DFT results

ZrCp2Cl2 adsorbed on α-cristobalite SiO2(101) with 4.9 single silanols per nm², undissociated, 0.61 molecules/nm²; r²SCAN+rVV10; shortest O-H···Cl hydrogen bond length, from surface H to acceptor Cl: 2.18 angstrom; largest adsorption-induced change in Zr-Cl bond length: 0.046 angstrom; largest adsorption-induced change in Zr-C bond length: -0.030 angstrom; maximum change in C–C bond length upon adsorption: 0.017 angstrom